{"compound": "underdense amorphous InGaZnO4 of density 4.75 g/cm³", "system": "In atom (with a share of the trapped electrons; neighbours O at 2.15, 2.27 and 2.28 Å; nearest metal In at 3.06 Å; 2.64 Å from the defect) at interstitial H (charge -1; as a hydroxyl; nearest metals Ga at 2.3 Å, Zn at 2.4 Å, In at 2.6 Å, Zn at 2.9 Å and In at 3.0 Å)", "method": "HSE06 ΔSCF on r2SCAN geometries", "remark": "not checked against measurements; a learned potential made the glass; metals trap two of the electrons, and in HSE06 such forms are almost never as stable as charge +1; without the cell's charged background, about 0.2 eV higher per unit of positive charge", "In 3d core-level binding energy shift relative to the In average in the defect-free film [eV]": -0.68}